With DFT-PBEsol, we obtain for the Mo atom adsorbed on Si-terminated MoSi2(101) (C11b phase) (ideal bulk truncation, energetically most favorable termination) (remark: the same calculation in r2SCAN missed its lab check on pure metals' adatoms; this ideal face wouldn't be stable in equilibrium; may not be converged with the cell's size) an activation energy for diffusion along [010] (formation + migration), stoichiometric crystal at 300 °C of 3.00 eV.